Simulation summary

B3LYP-D4/C-PCM with no outer waters predicts that [Ni(C2H3O2)(OH)(H2O)4] in aqueous solution (octahedral, triplet, ligand bound by 1 carboxyl O; ligand, in any protonation state: acetate) has a d(Ni–O_carboxyl) of 2.074 angstrom, a Ni–O(hydroxo) bond length of 1.978 angstrom, a shortest Ni–OH2 bond length of 2.136 angstrom and a Ni–H2O bond length (max) of 2.157 angstrom.